{"formula": "Y3Al5O12", "sg": "Ia-3d", "case": "Ni migration by the interstitial mechanism, garnet, charge +2, unpaired electrons: 2", "xc": "DFT-r2SCAN", "migration barrier (in all three dimensions) [eV]": 0.80}
{"formula": "Ba3InB3O9", "sg": "R-3", "case": "(10-11) face, outermost layer half a plane of InO2, subsurface 2 O, from the bulk band edges", "xc": "DFT-HSE06", "electron affinity [eV]": 1.57}